Calculated properties

1. LaPdSb [P63mc, hexagonal]: r²SCAN+rVV10 mean Bader charge on lanthanum atoms 1.61 e, mean Bader charge on palladium atoms -0.83 e, mean Bader charge on antimony atoms -0.78 e
2. Ba3Fe2IrO9 [P63mc, hexagonal]: r²SCAN+U mean Bader charge on barium atoms 1.61 e, mean Bader charge on iron atoms 1.87 e, mean Bader charge on iridium atoms 2.17 e, mean Bader charge on oxygen atoms -1.20 e
3. ScRh3 [I4/mmm, tetragonal]: DFT (r2SCAN) mean Bader charge on scandium atoms 1.60 e, mean Bader charge on rhodium atoms -0.53 e
4. BiAlCl6 [P21/c]: r²SCAN+rVV10 mean Bader charge on bismuth atoms 1.74 e, mean Bader charge on aluminum atoms 2.46 e, mean Bader charge on chlorine atoms -0.70 e
5. Y2SeBr2 [R-3m, rhombohedral]: r²SCAN+rVV10 mean Bader charge on yttrium atoms 1.70 e, mean Bader charge on selenium atoms -1.83 e, mean Bader charge on bromine atoms -0.79 e
6. LaCuTe2 [P21/c, monoclinic]: r²SCAN+rVV10 mean Bader charge on lanthanum atoms 1.72 e, mean Bader charge on copper atoms 0.18 e, mean Bader charge on tellurium atoms -0.95 e
7. Na2FeInO4 [P2/m]: r²SCAN+U mean Bader charge on sodium atoms 0.86 e, mean Bader charge on iron atoms 1.88 e, mean Bader charge on indium atoms 1.88 e, mean Bader charge on oxygen atoms -1.37 e
8. lithium zirconium chloride [P-31c, trigonal]: r²SCAN+rVV10 mean Bader charge on lithium atoms 0.91 e, mean Bader charge on zirconium atoms 2.46 e, mean Bader charge on chlorine atoms -0.71 e
9. K3Hg2Cl2F5 [I4/mmm, tetragonal]: DFT (r2SCAN) mean Bader charge on potassium atoms 0.90 e, mean Bader charge on mercury atoms 1.21 e, mean Bader charge on chlorine atoms -0.66 e, mean Bader charge on fluorine atoms -0.76 e
10. Li3Cu2FeO6 [C2/m]: r²SCAN+U mean Bader charge on lithium atoms 0.90 e, mean Bader charge on copper atoms 1.38 e, mean Bader charge on iron atoms 1.88 e, mean Bader charge on oxygen atoms -1.23 e
11. Sc2Te5O13 [P-1, triclinic]: r²SCAN+rVV10 mean Bader charge on scandium atoms 2.17 e, mean Bader charge on tellurium atoms 2.42 e, mean Bader charge on oxygen atoms -1.27 e
12. triclinic potassium gadolinium molybdate: DFT (r2SCAN) mean Bader charge on potassium atoms 0.89 e, mean Bader charge on gadolinium atoms 2.27 e, mean Bader charge on molybdenum atoms 2.74 e, mean Bader charge on oxygen atoms -1.08 e
13. SrCu2Zn [Pmmn, orthorhombic]: DFT (r2SCAN) mean Bader charge on strontium atoms 1.34 e, mean Bader charge on copper atoms -0.53 e, mean Bader charge on zinc atoms -0.27 e
14. La2MgCu2 [P4/mbm, tetragonal]: DFT (r2SCAN) mean Bader charge on lanthanum atoms 1.18 e, mean Bader charge on magnesium atoms 0.56 e, mean Bader charge on copper atoms -1.46 e
15. C14H13AuCl2N4O2 [P-1]: r²SCAN+rVV10 mean Bader charge on gold atoms 0.94 e, mean Bader charge on carbon atoms 0.42 e, mean Bader charge on oxygen atoms -1.23 e, mean Bader charge on nitrogen atoms -1.26 e, mean Bader charge on hydrogen atoms 0.12 e, mean Bader charge on chlorine atoms -0.45 e
16. Sc3Pd3Ge2Si [P-62m]: DFT (r2SCAN) mean Bader charge on scandium atoms 1.60 e, mean Bader charge on palladium atoms -0.87 e, mean Bader charge on germanium atoms -1.07 e, mean Bader charge on silicon atoms -0.04 e
17. Tb2BiO2 [I4/mmm]: DFT (r2SCAN) mean Bader charge on terbium atoms 2.02 e, mean Bader charge on bismuth atoms -1.23 e, mean Bader charge on oxygen atoms -1.40 e
18. Cs3B3O4(OH)4·2H2O [Cmc21, orthorhombic]: DFT (r2SCAN) mean Bader charge on cesium atoms 0.89 e, mean Bader charge on hydrogen atoms 0.61 e, mean Bader charge on boron atoms 2.42 e, mean Bader charge on oxygen atoms -1.48 e
19. LaYGeSe [R3m, rhombohedral]: r²SCAN+rVV10 mean Bader charge on lanthanum atoms 1.58 e, mean Bader charge on yttrium atoms 1.77 e, mean Bader charge on germanium atoms -1.92 e, mean Bader charge on selenium atoms -1.42 e
20. C13H9N3O6S4 [P-1]: r²SCAN+rVV10 mean Bader charge on carbon atoms -0.03 e, mean Bader charge on hydrogen atoms 0.13 e, mean Bader charge on oxygen atoms -0.49 e, mean Bader charge on nitrogen atoms 0.36 e, mean Bader charge on sulfur atoms 0.27 e
21. V6WCr5 [Cmmm, orthorhombic]: DFT (r2SCAN) mean Bader charge on vanadium atoms 0.51 e, mean Bader charge on tungsten atoms -1.24 e, mean Bader charge on chromium atoms -0.37 e
22. Fe2RhPd2 [C2/m]: DFT (r2SCAN) mean Bader charge on iron atoms 0.66 e, mean Bader charge on rhodium atoms -0.41 e, mean Bader charge on palladium atoms -0.46 e
23. Sc2HfCo9 [R-3m, rhombohedral]: DFT (r2SCAN) mean Bader charge on scandium atoms 1.49 e, mean Bader charge on hafnium atoms 1.63 e, mean Bader charge on cobalt atoms -0.51 e
24. Cs8Au3HBr4 [R-3m, rhombohedral]: r²SCAN+rVV10 mean Bader charge on cesium atoms 0.81 e, mean Bader charge on gold atoms -0.78 e, mean Bader charge on hydrogen atoms -0.78 e, mean Bader charge on bromine atoms -0.83 e